Simulation summary

crystal & symmetry & case & functional & remark & result \\
\hline
VH4O2Cl2 & C2/m & - & PBEsol+SOC & not the ground state & maximum local spin moment 2.603 Bohr magnetons; largest absolute orbital contribution to an atom's magnetic moment 0.035 Bohr magnetons \\
rhombohedral F$_6$NiPd & R$\bar{3}$ & - & PBEsol+SOC & - & maximum local spin moment 1.561 Bohr magnetons; largest absolute orbital contribution to an atom's magnetic moment 0.122 Bohr magnetons \\
monoclinic O$_6$PrSbSr$_2$ & P2$_1$/c & - & HLE16 & - & maximum local spin moment 2.132 Bohr magnetons \\
cubic strontium scandate & Fd$\bar{3}$m & neutral point defect Va$_{Sc}$, supercell size: 56 atoms & DFT (r2SCAN) & - & maximum local spin moment 0.210 Bohr magnetons \\
rhombohedral AuCoO$_2$ & R$\bar{3}$m & (11$\bar{2}$0) face, slab thickness = 7.2 Å & DFT (PBEsol) & - & maximum local spin moment 1.599 Bohr magnetons \\
orthorhombic gadolinium fluoride & - & - & TASK & - & maximum local spin moment 6.757 Bohr magnetons \\
Cs2MoOBr5 & I4mm & (100) surface, 11.2 Å film & r²SCAN+D3(BJ) & - & maximum local spin moment 0.461 Bohr magnetons \\
rhombohedral O$_4$PuSr & R$\bar{3}$m & - & hybrid DFT (HSE06) & - & maximum local spin moment 2.436 Bohr magnetons \\
rhombohedral S$_8$Sn$_3$V & R$\bar{3}$m & - & DFT (r2SCAN) & - & maximum local spin moment 1.122 Bohr magnetons \\
Ba3Hf2O7 & I4/mmm & V substituting for Hf, 1 in 4 & DFT (r2SCAN) & - & maximum local spin moment 0.977 Bohr magnetons \\
trigonal F$_6$GaInMn & P312 & (11$\bar{2}$0) face, slab thickness = 10.9 Å & hybrid DFT (HSE06) & - & maximum local spin moment 4.462 Bohr magnetons \\
Ba2PrSbO6 & R-3 & - & DFT (PBEsol) & - & maximum local spin moment 1.764 Bohr magnetons \\